First-principles data

r2SCAN meta-GGA gives the (010) surface of Hf3P (space group Cmcm) (10.2 Å film) an average nearest-neighbor distance of 2.678 Å, a vertical distance between the film's topmost and bottommost nuclei of 8.801 Å and a shortest interatomic contact of 2.645 Å. HSE06 hybrid DFT predicts that Ag<sub>2</sub>In<sub>3</sub> (space group P4/mbm, no. 127) (remark: doubtful) has an average DOS within approximately ±0.2 eV of the Fermi level of 0.307 states/eV per atom. HISS gives ordered In<sub>0.8</sub>Ga<sub>0.2</sub>As<sub>0.4</sub>Sb<sub>0.6</sub> (space group Imm2, no. 44) a calculated minimum direct band gap of 0.370 eV. SevenNet-l3i5 (machine-learned potential) predicts that the (10-10) facet of MAX-phase Ti<sub>2</sub>GaC (film thickness 13.2 Å) has a surface formation energy of 2.0 J/m². B3PW91 gives orthorhombic Au2 Mg1 Rb2 Te4 Zn1 (space group C222, orthorhombic) a calculated band gap of 3.0 eV. HSE06 hybrid DFT gives the (11-20) facet of Ta<sub>2</sub>TiSiC<sub>4</sub> (space group P3m1, no. 156) (film thickness 4.9 Å) a CBM depth below vacuum of 3.9 eV. r2SCAN meta-GGA gives the (001) facet of rock-salt CeO (film thickness 14.8 Å) an average nearest-neighbor distance of 2.451 Å, a vertical distance between the film's topmost and bottommost nuclei of 12.54 Å and a shortest interatomic contact of 2.386 Å. DFT-LDA predicts that Bi substituting for Sn (site 3 of 3) in NbSn3S7Se (space group P3m1) (1 in 9) (remark: doubtful: it includes the strain energy of another functional's geometry) has a substitution energy of 1.3 eV. HSE06 hybrid DFT predicts that Ge<sub>7</sub>SSe<sub>2</sub>Te<sub>4</sub> (space group Cm, no. 8) has a calculated widest DOS gap near the Fermi level E<sub>F</sub> of 0.628 eV and a calculated occupied-unoccupied gap of 0.628 eV. DFT (PBEsol) predicts that Ca replacing Mg (CaMg) (site 2 of 2) in Mg<sub>2</sub>ScWO<sub>6</sub> (space group R3, no. 146) (1-in-8 replacement) has a substitution energy of -0.6 eV. PET-OMat-S (machine-learned potential) gives a neutral Pt vacancy (next to 4 Cr and 8 Pt) in CrPt6Ga (space group P4/mmm) (32-atom cell, from the pure elements) a formation enthalpy of 1.5 eV. HSE06 hybrid DFT predicts that Be replacing Si (BeSi) in FeSi<sub>2</sub> (space group P4/mmm, no. 123) (1-in-16 replacement) (remark: doubtful: it includes the strain energy of another functional's geometry) has a substitution energy of -0.4 eV.